According to r²SCAN, HfO₂ (space group P2₁/c, No. 14) (baddeleyite structure, axes a < b < c, β = 100°, in shear on (011) along [-100], other stresses relaxed) has a separation of the hafnium–oxygen neighbours most extended by the load when sheared to 0% strain of 2.043 Å, a separation of the hafnium–oxygen neighbours most extended by the load when sheared to 1.4% strain of 2.051 Å, a separation of the hafnium–oxygen neighbours most extended by the load when sheared to 3.5% strain of 2.066 Å, a separation of the hafnium–oxygen neighbours most extended by the load when sheared to 7% strain of 2.094 Å, a separation of the hafnium–oxygen neighbours most extended by the load when sheared to 10.5% strain of 2.129 Å and a separation of the hafnium–oxygen neighbours most extended by the load when sheared to 14% strain of 2.173 Å.